First-principles data

r²SCAN run on ScZrSi3Cl (space group Cmcm) finished: enthalpy of formation = -1.01 eV atom⁻¹
r2SCAN+rVV10 run on Ag5Te4Y (space group P-1, #2) finished: enthalpy of formation = -0.46 eV atom⁻¹
r²SCAN run on Ge3Ni11Si3 (space group P-62m, #189) finished: enthalpy of formation = -0.36 eV atom⁻¹
r2SCAN+U+rVV10 run on Cu2O4Pb (space group I4_1/a, #88) finished: enthalpy of formation = -0.93 eV atom⁻¹
r²SCAN run on MnNiP (space group Pnma) finished: enthalpy of formation = -0.64 eV atom⁻¹
r2SCAN+U+rVV10 run on Cu2O4S (space group I4_1/amd, #141) finished: enthalpy of formation = -1.02 eV atom⁻¹ [lab value: Cu2O4S (Fddd): formation enthalpy -748 kJ/mol (298.15 K)]
r2SCAN+rVV10 run on BaPbSe2SnTe (space group Pmn2_1, #31) finished: enthalpy of formation = -1.09 eV atom⁻¹
r²SCAN run on SrBeF4 (space group I41/amd) finished: enthalpy of formation = -3.90 eV atom⁻¹
r2SCAN+rVV10 run on CaZrS3 (space group C2/m) finished: enthalpy of formation = -2.04 eV atom⁻¹
r²SCAN run on O11Ta2Te2 (space group Imm2, #44) finished: enthalpy of formation = -1.85 eV atom⁻¹
r2SCANh run on ordered Mg0.75Cd0.25O (space group Pmn2_1, #31) finished: enthalpy of formation = -2.44 eV atom⁻¹
r²SCAN run on FO2Ta (space group P6/mmm, #191) finished: enthalpy of formation = -3.23 eV atom⁻¹
r²SCAN run on La22OSrTe47Th (space group P1, #1) finished: enthalpy of formation = -1.62 eV atom⁻¹
r2SCAN+rVV10 run on Cl2S2SnZn (space group P-3m1, #164) finished: enthalpy of formation = -0.96 eV atom⁻¹
r2SCAN+rVV10 run on BaSe4Tm2 (space group Pnma, #62) finished: enthalpy of formation = -2.31 eV atom⁻¹
r²SCAN run on AsMgTl (space group P4/nmm, #129) finished: enthalpy of formation = -0.41 eV atom⁻¹
r²SCAN run on GeO6WZn (space group P312, #149) finished: enthalpy of formation = -1.90 eV atom⁻¹
r²SCAN run on BaGaO2PtSr (space group P4/nmm, #129) finished: enthalpy of formation = -2.06 eV atom⁻¹
r²SCAN run on ordered Ni4Zn3Sn0.5Ge0.5 (space group C2/m, #12) finished: enthalpy of formation = -0.21 eV atom⁻¹
vdW-DF-cx run on K2Sr2Te3 (space group R-3m, #166) finished: enthalpy of formation = -1.38 eV atom⁻¹
r²SCAN run on Pb4TiO6 (space group Cc) finished: enthalpy of formation = -1.74 eV atom⁻¹
r²SCAN run on Al5Co2 (space group P6_3/mmc, #194) finished: enthalpy of formation = -0.41 eV atom⁻¹ [lab value: formation enthalpy -70 kcal/mol (hexagonal)]
r²SCAN run on Bi8La6O21 (space group C2/m, #12) finished: enthalpy of formation = -2.34 eV atom⁻¹
GGA-PBEsol run on In2S3 (space group Pbcn, #60) finished: enthalpy of formation = -0.56 eV atom⁻¹ [lab value: In2S3 (I41/amd): formation enthalpy -355.8 kJ/mol (298 K)]
HSE run on La4Mg3O9 (space group Cmc21) finished: enthalpy of formation = -3.18 eV atom⁻¹
HSE run on ordered Na0.5Li0.5Hg0.5Zn0.5GaS3 (space group C2, #5) finished: enthalpy of formation = -0.90 eV atom⁻¹
r2SCAN+rVV10 run on Mo3S8 (space group P3m1, #156) finished: enthalpy of formation = -0.77 eV atom⁻¹
r²SCAN run on N3SrZr2 (space group P6_3mc, #186) finished: enthalpy of formation = -1.63 eV atom⁻¹
r²SCAN run on Pd2SbY (space group Fm-3m, #225) finished: enthalpy of formation = -0.89 eV atom⁻¹
r²SCAN run on Cu2Cd5InS8 (space group P-42m) finished: enthalpy of formation = -0.66 eV atom⁻¹
r2SCAN+rVV10 run on Rh2Ge3Te3 (space group R-3) finished: enthalpy of formation = -0.43 eV atom⁻¹
r2SCAN+rVV10 run on Ca3SiO4(O2) (space group Pnma), no spin finished: enthalpy of formation = -3.00 eV atom⁻¹